Computed values

We ran GAM on Pb₃ZnSSe₃ [Amm2] (remark: doubtful: it relaxed to a cell whose proportions differ from the given one's by over 8%) and found that its volume per atom is 32.0 Å³ per atom.
When Pd₂CuSn₄ intermetallic [C2/m] is calculated with HSE06, the volume per atom is 20.8 Å³ per atom.